Calculated properties

## monoclinic Cd₃SbBrCl₂ (space group Pm)
PBEsol results
ΔEf: -0.64 eV per atom